| crystal | case | theory | remark | quadrupole coupling C_Q of ¹⁷O [MHz] |
|---|---|---|---|---|
| InGaZnO4 in the amorphous state | O atom (bonded to 2 Ga and 2 Zn at 1.84 to 2.29 Å), quenched, defect-free, sample ID 6 | HSE06 on r²SCAN geometries | such values missed their lab check; a learned potential made the glass | -2.97 |